* Ag2Al2SeS3 [C2]: r²SCAN shear modulus 20 GPa, Young's modulus 54 GPa
* rock-salt strontium polonide: DD-r2SCANH with spin-orbit coupling excess of the least direct gap over the band gap by DD-r2SCANH 0.25 eV
* potassium sodium indium arsenide (K2NaInAs2) [Ibam]: r2SCAN+rVV10 formation energy -0.65 eV per atom
* lanthanum indium telluride (La2InTe) [R-3m]: fully quasi-harmonic phonons in HSE06 (with r2SCAN's k-mesh correction) mean linear thermal expansion at 300 K in the full quasi-harmonic approximation by HSE06 10.4 10⁻⁶/K